First-principles data

| crystal | symmetry | functional | speed of sound (longitudinal, polycrystalline) [km/s] | shear sound speed (polycrystalline) [km/s] | Debye temperature derived from elastic moduli [K] |
|---|---|---|---|---|---|
| ordered Mo$_{2.5}$W$_{0.5}$Si | P$\bar{4}$m2 | HSE | 6.829 | 3.810 | 519.0 |